Computed values

Compound & Case & Method & Remark & Arrhenius activation energy for reaction from the adsorbed state (250 °C) [eV] & log10 of the rate constant from the adsorbed state in s⁻¹ at 250 °C & Common logarithm of the rate coefficient for the reverse process (per second) at 250 °C & log10 of the reactive sticking probability at 250 °C \\
\hline
a-SiO$_2$ slab with 4.1 surface OH per nm² & reaction O-H* + Ru(EtCp)2 → O-Ru(EtCp)* + EtCpH (Ru(EtCp)2 = bis(ethylcyclopentadienyl)ruthenium) at a full inhibitor layer of butyl(dimethylamino)dimethylsilane (bound by SiMe2(nBu)(NMe2) + H* → SiC6H15* + C2H7N; 2.1 per nm²), 10 Pa gas pressure, 1.45 nm² cell & transition-state theory on rev-vdW-DF2//r2SCAN+rVV10 & not checked against measurements; an unconfirmed saddle; one patch of a glass that a learned potential made; the slab has a lower form; with estimated vibrations & 2.64 & -14.4 & 8.6 & -27.1 \\